Simulation summary

* V9Cu [Cmmm], (010) surface, 5.9 Å film: PBEsol surface energy per unit area 2.64 J/m2
* (110)-oriented chalcopyrite SnCdSb<sub>2</sub> surface, d<sub>slab</sub> = 9.2 Å: PBEsol surface energy per unit area 0.46 J/m2
* Ag [Fm-3m], (311) surface, 9.8 Å film: PBEsol surface energy per unit area 1.18 J/m2 [lab value: Ag (Fm-3m): mean surface energy 1.14 J/m²]
* (110)-oriented tetragonal In<sub>4</sub>ScY<sub>3</sub> surface [P4/mmm, No. 123], d<sub>slab</sub> = 5.1 Å: MACE-MPA-0 (machine-learned potential) surface energy per unit area 0.86 J/m2
* V2Mo5 [C2/m], (100) surface, 9.6 Å film: HISS (remark: doubtful: it includes the strain energy of another functional's geometry) surface energy per unit area 3.76 J/m2
* InGaSb2 [I-42d], (110) surface, 6.7 Å film: r²SCAN+rVV10 (remark: doubtful: it includes the strain energy of another functional's geometry) surface energy per unit area 0.63 J/m2
* (0001)-oriented trigonal AlTaSi surface [P3<sub>2</sub>12, No. 153], d<sub>slab</sub> = 6.7 Å: MS-B86bl surface energy per unit area 2.11 J/m2
* (110)-oriented tetragonal Al<sub>5</sub>NiCo<sub>4</sub> surface [P4/mmm, No. 123], d<sub>slab</sub> = 6.0 Å: PBEsol surface energy per unit area 2.31 J/m2
* (10-11)-oriented trigonal In<sub>4</sub>Sr<sub>2</sub>Ba<sub>3</sub> surface [P-3m1, No. 164], d<sub>slab</sub> = 18.4 Å: WC (remark: doubtful: it includes the strain energy of another functional's geometry) surface energy per unit area 0.81 J/m2
* (100)-oriented tetragonal Mg<sub>2</sub>BaSi<sub>2</sub> surface [I4/mmm, No. 139], d<sub>slab</sub> = 6.9 Å: r²SCAN+SOC surface energy per unit area 1.01 J/m2
* BaMgAuGa2 [Imm2], (100) surface, 11.1 Å film: MS2 (remark: doubtful: it includes the strain energy of another functional's geometry) surface energy per unit area 0.92 J/m2
* (11-20)-oriented rhombohedral ZnNi<sub>2</sub>Co surface [R-3m, No. 166], d<sub>slab</sub> = 7.5 Å: HSE06 (remark: doubtful: it includes the strain energy of another functional's geometry) surface energy per unit area 1.17 J/m2